| formula | space group | method | result |
|---|---|---|---|
| F₆K₂NaTl | Fm3̄m | r²SCAN shifted to the HSE06 gap | static refractive index n(0) 1.46; clamped-ion dielectric permittivity ε(∞) 2.13; real refractive index (589 nm) 1.47; Abbe number V_d 59; direct-transition absorption onset at α = 1 × 10⁴ cm⁻¹ 6.43 eV; theoretical absorption onset relative to the band gap 0.73 eV |
| LaCuZn4 | P-6m2 | r2SCAN | avg. Bader charge (La) 1.40 e; avg. Bader charge (Cu) -0.40 e; avg. Bader charge (Zn) -0.25 e |
| In2GaCrCl6 | R-3 | HSE06 | theoretical bandgap energy 2.5 eV |
| MgZr(PO₄)₂·4H₂O | P1̄ | r2SCAN | E_above_hull 0.0 meV atom⁻¹; cohesive energy of the solid 4.80 eV atom⁻¹; theoretical density 2.66 g/cm³ |
| Ni₂Te₃Zr | P2₁/m | r²SCAN+rVV10 | Fermi-level DOS including spin-orbit effects 0.70 per eV per atom |
| WRh6Sb | P4/mmm | r2SCAN | bare plasma frequency ω_pl 3.57 eV; √⟨v_F²⟩ 4.01 ×10⁵ m/s; ρλ 16.4 ×10⁻¹⁶ Ω m²; minimum plasma frequency 3.09 eV; maximum Drude plasma frequency 3.79 eV; resistivity–mean free path product along the best axis 15.0 ×10⁻¹⁶ Ω m² |
| LaO₄U | R3̄m | r²SCAN+U | formation enthalpy -3.8 eV atom⁻¹ |
| LaSSn | P4/nmm | r²SCAN+rVV10 | La 5d contribution to N(E_F) in states per eV per La atom 0.62; La 4f contribution to N(E_F) in states per eV per La atom 0.076; Sn 5s contribution to N(E_F) in states per eV per Sn atom 0.041; Sn 5p contribution to N(E_F) in states per eV per Sn atom 0.60; S 3p contribution to N(E_F) in states per eV per S atom 0.048 |
| CsY5Te8 | C2/m | r²SCAN+rVV10 | E_above_hull 6 meV atom⁻¹; cohesive energy of the solid 4.72 eV atom⁻¹; theoretical density 5.18 g/cm³; DFT+SOC formation energy -1.675 eV atom⁻¹ |
| CuPt3O8 | R-3m | r²SCAN+rVV10 | shear modulus G 45.2 GPa; Young's modulus E 115 GPa; Poisson's ratio 0.28; theoretical density 9.33 g/cm³; bulk modulus 55.0 GPa; universal anisotropy index A^U 7.4 |
| SOD-zinc(II) oxide | - | r2SCAN | elastic constant C11 188 GPa; elastic constant C12 86.2 GPa; elastic constant C44 17.2 GPa |
| Na2CeScCl8 | P2/m | r²SCAN+U | E_above_hull 45 meV atom⁻¹; theoretical density 2.60 g/cm³ |
| Ge₃La₂Si | Pmm2 | r2SCAN | ⟨V_Bader⟩(La) 23.4 Å^3; ⟨V_Bader⟩(Ge) 24.3 Å^3; ⟨V_Bader⟩(Si) 22.1 Å^3 |
| Rb2CeTe3O12 | R-3m | r2SCAN | rubidium 4p occupation number per atom 6.0; band center ε_4p − E_VBM of occupied Rb states -8.91 eV; cerium 5d occupation number per atom 1.5; band center ε_5d − E_VBM of occupied Ce states -2.85 eV; cerium 4f occupation number per atom 0.9; band center ε_4f − E_VBM of occupied Ce states -1.21 eV |
| La2H4S | R-3m | r²SCAN shifted to the HSE06 gap | direct-transition absorption onset at α = 1 × 10⁴ cm⁻¹ 3.16 eV; theoretical absorption onset relative to the band gap 0.36 eV; direct-transition absorption onset at α = 10 × 10⁴ cm⁻¹ 3.85 eV; absorption coefficient at 589 nm from direct transitions 0.00 per μm; limiting efficiency of a 0.5-micrometre-thick solar cell based on the direct absorption spectrum 3.6 % |
| Li₂O₂₀P₄U₃ | P1̄ | HSE06 | theoretical bandgap energy 4.6 eV |
| O₉V₄Zn₂ | P1̄ | r²SCAN+U | E_above_hull 59 meV atom⁻¹; theoretical density 5.26 g/cm³ |
| orthorhombic lead magnesium tungstate | - | r2SCAN | formation enthalpy -2.1 eV atom⁻¹ |
| FeO₁₂P₃SrTi | R3c | r²SCAN+U | avg. Bader charge (Sr) 1.73 e; avg. Bader charge (Fe) 2.09 e; avg. Bader charge (Ti) 2.51 e; avg. Bader charge (P) 3.90 e; avg. Bader charge (O) -1.50 e |
| BiGeSc₄Se₂ | P2/m | r2SCAN | unscreened intraband plasma energy 3.41 eV; minimum unscreened plasma energy over polarizations 3.14 eV; energy of the lowest plasmon mode 16.99 eV; solar energy absorption of an opaque layer 58 %; visible light transmittance of a 10 nm film 33 %; width of the photon-energy range with hyperbolic dispersion 0.00 eV |
| K4La3CeTe8 | R-3m | r²SCAN+rVV10 | electron effective mass m* 16.00 mₑ |
| BaCa₂O₈V₂ | R3̄m | r2SCAN | electron effective mass m* 3.00 mₑ |
| sodium ozonide | Imm2 | r2SCAN | avg. Bader charge (Na) 0.89 e; avg. Bader charge (O) -0.30 e |
| BiO₇Y₃ | P1̄ | r2SCAN | linear pressure coefficient of E_g 23.9 meV/GPa; theoretical V(dE_g/dV) -3.60 eV; theoretical hydrostatic deformation potential of the lowest direct gap (dE/d ln V) -3.60 eV; bulk modulus 150 GPa |
| C₂₁H₁₈O₇ | P1 | r²SCAN+rVV10 | ⟨V_Bader⟩(C) 9.3 Å^3; ⟨V_Bader⟩(H) 5.9 Å^3; ⟨V_Bader⟩(O) 15.2 Å^3 |
| NbW6Mo3 | P21/m | r2SCAN | Nb 4d contribution to N(E_F) in states per eV per Nb atom 0.35; W 5d contribution to N(E_F) in states per eV per W atom 0.32; Mo 4d contribution to N(E_F) in states per eV per Mo atom 0.36 |
| calcium chloride iodide | C2/m | r²SCAN+rVV10 | in-plane conduction-band effective mass 0.87 mₑ; electron density-of-states effective mass 2.2 mₑ; effective density of states in the conduction band at 300 K 8.4e+19 cm^-3; splitting between the lowest and second-lowest conduction bands 0.03 eV; effective mass of a hole (m*_h) 1.4 mₑ; in-plane hole effective mass 0.96 mₑ |
| Cl₈NaNpTl₂ | P2/m | r²SCAN+rVV10 | local magnetic moment on Tl -0.12 μ_B; local magnetic moment on Np 2.81 μ_B |
| F₆H₆LiO₂Ti | C2/m | r²SCAN+U+rVV10 | magnetic moment 0.1 μB/atom |
| As₂Ba₂O₁₀Pu | C2/m | r²SCAN+U | mean atomic volume 17 Å^3/atom |
| MgGa2TeSe6 | C2/c | r²SCAN+rVV10 | valence-band separation E_v1 − E_v2 0.06 eV |
| Sc2SiS | Cmcm | r2SCAN | Sc 3d contribution to N(E_F) in states per eV per Sc atom 0.72; Si 3p contribution to N(E_F) in states per eV per Si atom 0.12; S 3p contribution to N(E_F) in states per eV per S atom 0.065 |